[LAK on r2SCAN geometries] amorphous InGaZnO4 generated with a cooling rate of 3 K/ps, O atom (bonded to 1 In and 3 Zn; 3.90 Å from the defect) at an O vacancy holding one H (charge +1; as H on metal; the missing O was bonded to 3 In and 1 Zn; nearest metals In at 2.1 Å, In at 2.1 Å, In at 2.5 Å, Zn at 2.7 Å and Ga at 3.1 Å) (remark: such values missed their lab check; a learned potential made the glass): quadrupole coupling C_Q of ¹⁷O = -1.77 MHz